Computed values

With SevenNet-l3i5 (machine-learned potential), we obtain for Cd₃CS (space group Pmmm, orthorhombic) a lowest ω_opt(Γ) (< 0 if imaginary) of -57.73 cm-1.
Calculations on ordered Sn₁.₅Si₁.₅N₄ (space group P6̄, hexagonal) with PET-MAD-S 1.6+D3(BJ) (machine-learned potential) yield a lowest ω_opt(Γ) (< 0 if imaginary) of -138.2 cm-1.